First-principles data

DFT-PBE gives the F-Si(NH)-NH-Si-OCH3 dimer structure a destabilization energy from strain and crowding of 0.75 eV per dimer and an ionisation potential of 4.03 eV.